First-principles data

compound & case & theory & shortest non-bonded adsorbate Hf to surface S distance [Å] & largest Δr(Hf–Cl) upon adsorption [Å] \\
\hline
HfCl4 adsorbed on a free monolayer of MoS2, with one top S in 16 missing & coverage 0.72 per nm², intact & r²SCAN+rVV10 & 3.67 & 0.011 \\